DFT results

crystal; space group; system; method; remark; result
MgZrIrCo; F-43m; Pt substituting for Co, 1 in 8; HSE06 hybrid DFT; doubtful; total spin magnetic moment of the cell 1.748 Bohr magnetons
InGa₃P₃Sb; P3m1, trigonal; Ga-site Zn (ZnGa) (next to 1 P and 3 Sb), 1 in 12; DFT-LDA; doubtful; "total spin magnetic moment of the cell 0.000 Bohr magnetons; max. atomic spin moment m_s 0.000 Bohr magnetons"
Al₅AsSb₄; I4̄, tetragonal; neutral H at an interstitial site (Hᵢ), 40-atom cell; DFT-LDA; doubtful; "total spin magnetic moment of the cell 0.242 Bohr magnetons; max. atomic spin moment m_s 0.041 Bohr magnetons"
Ti4AlN3; P63/mmc; Br substituting for N (site 2 of 2), 4.17% Br; r2SCAN meta-GGA; doubtful: the moment doesn't fit the electron count, so bands are partly filled on this k-mesh; "total spin magnetic moment of the cell 1.871 Bohr magnetons; max. atomic spin moment m_s 0.085 Bohr magnetons"
Mg₅NiO₆; C2/m, monoclinic; neutral O vacancy (VO) (site 2 of 2), 36-atom cell; WC; -; "total spin magnetic moment of the cell 5.945 Bohr magnetons; max. atomic spin moment m_s 1.517 Bohr magnetons"
Ga₄TeS₃; P3m1, trigonal; neutral antisite Te on the Ga sublattice (TeGa) (site 4 of 4), 32-atom cell; DFT-LDA; -; "total spin magnetic moment of the cell 0.935 Bohr magnetons; max. atomic spin moment m_s 0.121 Bohr magnetons"
CaMoSiO₅; C2/c, monoclinic; Si-site Al (AlSi), 1 in 4; Hartree-Fock; -; "total spin magnetic moment of the cell 7 Bohr magnetons; max. atomic spin moment m_s 1.343 Bohr magnetons"
In₃GaP₃As; Amm2, orthorhombic; neutral P vacancy (VP) (next to 1 Ga and 3 In), 32-atom cell; HLE16; doubtful; "total spin magnetic moment of the cell 0.330 Bohr magnetons; max. atomic spin moment m_s 0.059 Bohr magnetons"
LiVN2; I-42d; neutral Li vacancy, 40-atom cell; r²SCAN+rVV10; -; "total spin magnetic moment of the cell 1 Bohr magnetons; max. atomic spin moment m_s 0.094 Bohr magnetons"
Rb2PtBr2I4; I4/mmm; Se substituting for Br, 1 in 8; r2SCAN meta-GGA; -; "total spin magnetic moment of the cell 1 Bohr magnetons; max. atomic spin moment m_s 0.520 Bohr magnetons"
ilmenite-type ZnGeO₃; R3̄, rhombohedral; Ge-site Au (AuGe), 1 in 8; DFT-LDA; -; "total spin magnetic moment of the cell 1 Bohr magnetons; max. atomic spin moment m_s 0.353 Bohr magnetons"
BaSr₃Zr₄O₁₂; Pm, monoclinic; neutral Sr vacancy (VSr) (site 1 of 3), 40-atom cell; r²SCAN+rVV10; -; "total spin magnetic moment of the cell 2 Bohr magnetons; max. atomic spin moment m_s 0.200 Bohr magnetons"
CdIn₂SnO₆; R3, rhombohedral; neutral antisite Cd on the In sublattice (CdIn) (site 2 of 2), 30-atom cell; TPSS; -; "total spin magnetic moment of the cell 1 Bohr magnetons; max. atomic spin moment m_s 0.124 Bohr magnetons"
Ba₂RuH₆; Fm3̄m, cubic; neutral Ru vacancy (VRu), 36-atom cell; LAK; -; "total spin magnetic moment of the cell 2 Bohr magnetons; max. atomic spin moment m_s 0.598 Bohr magnetons"
quadruple perovskite CaCu3Mn4O12; Im-3; Bi substituting for Mn, 1 in 8; MS0; doubtful: the moment doesn't fit the electron count, so bands are partly filled on this k-mesh; "total spin magnetic moment of the cell 27.2 Bohr magnetons; max. atomic spin moment m_s 3.006 Bohr magnetons"
TlSnCl3; P-1; Bi substituting for Sn, 1 in 6; TM; -; "total spin magnetic moment of the cell 1 Bohr magnetons; max. atomic spin moment m_s 0.423 Bohr magnetons"